Computed values

Pb2HfTiO6 (space group Amm2) / DFT (PBEsol) / lattice constant a: 4.018 Å / lattice parameter b: 7.986 Å / c-axis lattice parameter: 8.247 Å / calculated density: 9.247 g/cc / average distance from each atom to its closest neighbor: 2.041 Å / minimum Pb–neighbor distance d_min: 2.453 Å
In3GaP4 (space group P-43m) / PET-OMAD-S (machine-learned potential) / ΔEf: -0.2 eV per atom
NbMo3N4 (space group P2/m) / PET-MAD-S 1.6 (machine-learned potential) / G_Hill: 173.5 GPa / VRH-averaged elastic modulus E: 433.3 GPa / ν_VRH: 0.249 / polycrystalline longitudinal sound velocity: 7.645 km s⁻¹ / polycrystalline shear wave velocity: 4.420 km s⁻¹ / Debye temperature from elastic constants: 673.4 K
Mn2SnS4 (space group Cmmm), +2.4% biaxial strain in the (001) plane / DFT (PBE) (remark: doubtful: the gap is so narrow that the bands may be crossed or inverted) / calculated smallest valence-to-conduction band gap at the same k-point: 0.491 eV